First-principles data

Compound & Space group & Theory & Remark & Formation energy from the elements [eV per atom] \\
\hline
PbMgSeTe & No. 186 & AM05 & doubtful: it includes the strain energy of another functional's geometry & -0.67 \\
RhCo4 & C2/m & PET-OMat-S (machine-learned potential) & - & 0.05 \\